DFT results

DFT-PBEsol gives InAl4Sb5 (I-4) a C13 of 39.06 GPa, a C33 of 76.45 GPa, a C44 of 34.65 GPa, a Poisson's ratio (Hill) of 0.277, a theoretical Vickers hardness (H_v, empirical model) of 4.075 GPa and a v_L (polycrystal) of 4.379 km/s.
DFT-PBEsol predicts that SrGeAs2O8 (C2/m) has a cell volume per atom of 13.1 A^3/atom.
MACE-MPA-0 (machine-learned potential) predicts that Cs6B2S5O (Pm) has a highest zone-center phonon frequency of the computed cell of 1256 1/cm and a ΔE_mix vs. P63/m Cs3BO3 and P63/m Cs3BS3 of 11.65 meV per atom.
DFT-PBEsol gives Ti2RhPdGa2 (P-6m2) a C33 of 269.1 GPa, a C44 of 28.61 GPa, a direction-averaged Drude plasma frequency of 4.272 eV, an intraband plasma energy for polarisation parallel to the basal plane of 3.653 eV, an intraband plasma energy for polarisation parallel to the c axis of 5.296 eV and a directionally averaged resistivity–mean free path product of 12.80 10⁻¹⁶ Ω m².
DFT-r2SCAN gives Rh5Al (P4/mmm) (remark: doubtful) an intraband plasma energy for polarisation parallel to the c axis of 5.071 eV.
DFT-r2SCAN gives Ta3Nb3As3Sb2P (C2) (at 6 GPa) (remark: without LO-TO splitting) a highest phonon wavenumber at q = 0 (without LO–TO splitting) of 369 1/cm.
DFT-r2SCAN predicts that SrLaAuSTe2 (Cmcm) (-1.6% biaxial strain in the (001) plane) has an E(ε) − E(0) of 4.382 meV per atom and an average in-plane stress (tensile positive) of -1.532 GPa.
DFT-PBEsol predicts that Y4NO3 (Pm-3m) has a N(E) within ~0.2 eV of E_F of 0.275 states/eV per atom, a G_H of 112.6 GPa, an E_VRH of 276.6 GPa, a C11 of 377.0 GPa, a C12 of 65.58 GPa and a C44 of 90.46 GPa.
DFT-r2SCAN predicts that Ba3SrO8 (Immm) has an average distance from Sr to its 10 nearest neighbors of 2.684 Å.
DFT-r2SCAN gives In2GaAlSbP3 (P1) (remark: doubtful) a static k value of 12.8.
DFT-r2SCAN predicts that Ga3NAs2 (I-4m2) (+1.5% biaxial strain in the (001) plane, other dimensions held) (remark: doubtful: the result may have an error that comes from the set-up or the analysis) has a d_max from Ga to its first coordination shell of 2.412 Å.
LAK predicts that PbRuTeO6 (P312) (at p = 2.5 GPa) has a magnetic moment of 0.22 μ_B/atom.